* hexagonal Ru3GdSi2 (space group P6/mmm): DFT-r2SCAN bulk modulus B0 192 GPa
* tetragonal ZnLi2O2 (space group P-42m): r2SCANh calculated band gap 4.0 eV
* monoclinic SbPO4 (space group P21/m): r2SCAN+rVV10 ΔHf -2.1 eV/atom
* tetragonal MnNaK2F6 (space group I4/m): r2SCAN+U (remark: the magnetic order is undecided) largest local moment 3.25 μB